vdW-DF-C09 gives CoNiAl2 in P4/mmm, tetragonal a density of states within about 0.4 eV of the Fermi level of 0.525 states/eV per atom, a spin polarisation near the Fermi level of 8.17 % and a largest spin moment on one atom of 0.440 μB.
rev-vdW-DF2 predicts that a Cu atom occupying a Si lattice site (Cu_Si) (next to 1 Ni, 5 Pt and 2 Si) in Pt3NiSi4 in P21/m, monoclinic (dopant: Cu, 6.25%) has a density of states within about 0.4 eV of the Fermi level of 0.249 states/eV per atom.
DFT (PBE) gives a neutral missing Hf atom (v_Hf) (next to 6 N) in Hf3CN2 in P-3m1, trigonal (24-atom supercell) a density of states within about 0.4 eV of the Fermi level of 0.169 states/eV per atom.
DFT (PBEsol) gives Th8Cd3Cu in P422 a density of states within about 0.4 eV of the Fermi level of 1.186 states/eV per atom, a shear modulus (Hill average) of 28.63 GPa, a Young's modulus (Hill average) of 76.24 GPa, a highest zone-centre vibration of the computed cell of 191.8 cm⁻¹, an energy of mixing from Th2Cu and Th2Cd in the I4/mcm structure of 17.12 meV/atom and a Poisson's ratio (Hill average) of 0.332.
DFT (PBEsol) predicts that a Li atom occupying a Pd lattice site (Li_Pd) (next to 4 Mn, 4 Ni and 4 Pd) in MnFePd3Ni3 in Pmmm, orthorhombic (dopant: Li, 8.33%) has a density of states within about 0.4 eV of the Fermi level of 0.722 states/eV per atom, a spin polarisation near the Fermi level of -27.33 %, a net spin moment of the cell of 37.78 μB and a largest spin moment on one atom of 3.623 μB.
RPBE gives Co2NiSi6 in P-3m1, trigonal a density of states within about 0.4 eV of the Fermi level of 0.238 states/eV per atom.
DFT (PBE) predicts that a neutral Co vacancy in Ti2IrCo in P4/mmm (32-atom cell) has a density of states within about 0.4 eV of the Fermi level of 0.853 states/eV per atom, a spin polarisation near the Fermi level of -0.23 %, a net spin moment of the cell of 2.214 μB and a largest spin moment on one atom of 1.193 μB.
DFT (PBE) gives FeCoAl2 in Fm-3m (remark: doubtful) a density of states within about 0.4 eV of the Fermi level of 0.718 states/eV per atom.